crystal & symmetry & system & theory & result \\
\hline
orthorhombic divanadium pentoxide & Pmmn, No. 59 & vanadium self-interstitial & r²SCAN+rVV10 with HSE06 band edges & (5+/3+) defect level above the top of the valence band 1.57 eV; (5+/3+) defect level below the bottom of the conduction band 1.69 eV \\
Li4UO5 & I4/m & Co on U's site & r²SCAN with HSE06 band edges & (+/0) defect level above the top of the valence band 1.09 eV; (+/0) defect level below the bottom of the conduction band 2.94 eV; (0/−) defect level above the top of the valence band 1.10 eV; (0/−) defect level below the bottom of the conduction band 2.94 eV \\